{"formula": "β-HGaO2", "xc": "PBEsol", "remark": "doubtful", "hole effective mass mh* harmonically averaged over directions [m0]": 2.421}